Calculated properties

Al_Ga–Zn_Ga in IGZO (InGaZnO₄) (space group P2/m) (Ga and Zn ordered in rows, charge 0, spin 1/2, about Cs symmetry, nucleus: O with 1 Al at 1.93 Å and 3 Zn at 1.99 to 2.00 Å, 2.51 Å from the atom with the most spin) was studied in HSE06, where its isotropic ¹⁷O HFCC equals -17.2 MHz, its electron–nuclear dipolar coupling constant T for ¹⁷O (A∥ = A_iso + 2T) equals -18.5 MHz, its e²qQ/h for ¹⁷O equals -2.80 MHz, its quadrupole asymmetry parameter equals 0.01, its N↑ − N↓ in the atom's Voronoi cell equals 0.106 electrons and its s-orbital spin population in the atom's PAW sphere equals 0.003 electrons. Within RPBE ΔSCF on r2SCAN+rVV10 geometries, a Ru atom (in C5H5Ru; bonded to 5 C, and to 3 Rh of the surface) of the adsorbed product of the step RuCp2 → Ru(C5H5)* + C5H5* on bare Rh(111) surface (adsorbed at an areal density of 1.01/nm²) (remark: not checked against measurements; the product may have lower forms; less sure for a transition metal in a compound) is found to have a core-level Ru 3d5/2 binding-energy shift (relative to Ru bonded to 10 C in gaseous RuCp2, after adding the adsorbate-free surface's work function) of -1.03 eV. the gas-phase ligand-exchange reaction MoO₂I₂ + BH₃ → MoH(O)₂I + BH₂I was studied in PW6B95-D3(BJ) on a saddle from the learned potential OrbMol-v2 (remark: not checked against measurements; DFT didn't confirm this saddle), where its ΔE_el(separated reactants → TS) for step 2 of 2 on the singlet potential energy surface equals -26.9 kJ mol⁻¹. Within r2SCAN+rVV10, a C atom (in C10H9ClHf; bonded to H, 2 C and Hf; one of 7 alike) of reacted HfCp2Cl2 (split into C10H9ClHf (on Mo), H (on Mo) and Cl (on Mo)) on bare Mo(110) surface (adsorbed at an areal density of 0.89/nm²) (remark: other products may be lower) is found to have a carbon–hydrogen bond length of 1.08 Å, a shortest C–C bond length of 1.41 Å, a C-C bond length (max) of 1.42 Å, a carbon–hafnium bond length of 2.51 Å and a z coordinate relative to the highest non-hydrogen atom of the slab without adsorbate of 3.9 Å. The Mgᵢ defect in indium antimonide (InSb) was studied in r2SCAN+rVV10, where its Bader charge of the Mg atom in charge state +2 equals 1.59 e. Within PBE0-D3(BJ)//ωB97X-D3(BJ), the gas-phase dissociative ionization e⁻ + SnHMe3 → SnHMe2 + CH3⁺ + 2 e⁻ (remark: not checked against measurements) is found to have a thermodynamic threshold (T = 0 K) of 12.86 eV. Within r²SCAN, an H-occupied O vacancy in amorphous In-Si oxide with In:Si = 5:1 (In–H–In bridge in charge state 0, bonds of 1.91 and 2.01 Å, min. H···O separation 2.58 Å) (remark: a learned potential made the glass) is found to have a net charge on H by Bader partitioning of -0.44 e. Within TASK on r2SCAN geometries, F-43m GaAs containing 3.4×10²⁰ cm⁻³ of Te_As defects (1.56% of As sites) (periodic charge-neutral doping, pristine r2SCAN lattice constants, SOC not included) (remark: not checked against measurements) is found to have an electron Fermi energy (E_F − E_c) from the unperturbed host band structure at the same carrier concentration of 0.539 eV and a density of states at E_F with the host bands unperturbed and E_F shifted to give the same electron concentration of 2.5e+21 per eV per cm³.